formula, system, method, remark, vertical transition level for charge -1 to 0 above the VBM of 4H-SiC [eV], relaxation energy after the vertical transition from charge -1 to 0 [eV], ΔQ between the relaxed geometries of charge states 0 and -1 [amu^½ Å]
interstitial C near the SiO2/4H-SiC interfaces on both polar faces (model 3), "amorphous SiO2 on 4H-SiC(000-1) (C face), interface no. 2, 5.0 Å from the interface into the SiO2, coordinated by 1 O + 1 Si at q = +2 and by 1 O + 2 Si at q = -2", HSE06, one site in one model; one charge is only metastable; includes a wider rearrangement of the stack; this method missed its lab check; includes rebonding, 1.11, 2.49, 7.2